Calculated properties

Formula	System	Method	Remark	Result
α-cristobalite SiO2(101) with a surface chlorine density of 4.9 nm⁻²	etch step (*O)2SiCl2 + Cl2(g) → (*O)SiCl3 + *OCl (Cl2 breaking the Si-O back bond; once the site has reacted with 1 HCl), cell area 1.63 nm²	transition-state theory on RPBE//r2SCAN+rVV10	r2SCAN+rVV10 missed its lab check on barriers; a lower path may exist	log10 of the rate of crossing the barrier in s⁻¹ (from the gas at 1 Torr, per free site, 25 °C) -47.4; log10 of the rate of crossing the barrier in s⁻¹ (from the gas at 1 Torr, per free site, 250 °C) -26.2; log10 of the rate of crossing the barrier in s⁻¹ (from the gas at 1 Torr, per free site, 600 °C) -14.8
slab of Si(111) whose top-layer atoms are each capped with one H	etch step (*Si)SiI3 + HF(g) → *SiH + SiI3F(g) (HF breaking the last Si-Si back bond), cell area 1.15 nm²	transition-state theory on r2SCAN+rVV10	this method missed its lab check on barriers; a lower path may exist	log10 of the rate of crossing the barrier in s⁻¹ (from the gas at 1 Torr, per free site, 25 °C) -24.6; log10 of the rate of crossing the barrier in s⁻¹ (from the gas at 1 Torr, per free site, 250 °C) -12.8; log10 of the rate of crossing the barrier in s⁻¹ (from the gas at 1 Torr, per free site, 600 °C) -6.4; log10 of the rate constant of crossing the barrier in s⁻¹ (from the adsorbed state, 25 °C) -19.4; log10 of the rate constant of crossing the barrier in s⁻¹ (from the adsorbed state, 250 °C) -6.2